DFT results

compound & system & theory & remark & result \\
\hline
near-interface V_N in a pseudomorphic Al₀.₅Ga₀.₅N/GaN(0001) heterostructure & 0.9 Å inside GaN from its N-polar (000-1) interface with Al₀.₅Ga₀.₅N (interface 2), bonded to 1 Al and 3 Ga & HSE06 hybrid DFT & one site in one model; a metastable level; this method missed its lab check & vertical trap level above E_V of GaN, charge state +2 → +1 1.47 eV; E(q = +1, geometry of q = +2) − E(q = +1, relaxed geometry) 1.02 eV; vertical trap level above E_V of GaN, charge state +1 → +2 -0.43 eV; E(q = +2, geometry of q = +1) − E(q = +2, relaxed geometry) 0.87 eV; total mass-weighted displacement, +2/+1 3.5 amu^½ Å \\
near-interfacial nitrogen vacancy in the HfO₂/GaN(0001) system & 4.1 Å into GaN from interface 1, Ga-polarity (0001) face of GaN touching HfO₂, 4 bonds to Ga & HSE06 hybrid DFT & one site in one model; a metastable level; this method missed its lab check; includes rebonding & vertical trap level above E_V of GaN, charge state 0 → -1 3.80 eV; E(q = -1, geometry of q = 0) − E(q = -1, relaxed geometry) 0.77 eV; vertical trap level above E_V of GaN, charge state -1 → 0 2.23 eV; E(q = 0, geometry of q = -1) − E(q = 0, relaxed geometry) 0.80 eV; total mass-weighted displacement, 0/-1 7.1 amu^½ Å \\
Ga vacancy near the GaN(1-100)/SiO₂ interface & 6.2 Å from the interface 2 plane, in GaN, coordinated to 4 N & HSE06 hybrid DFT & one site in one model; a metastable level; the defect moves or rebonds away from this site; a broken-symmetry spin state; this method missed its lab check; includes rebonding & vertical trap level above E_V of GaN, charge state +2 → +1 1.92 eV; E(q = +1, geometry of q = +2) − E(q = +1, relaxed geometry) 0.79 eV; total mass-weighted displacement, +2/+1 12.5 amu^½ Å \\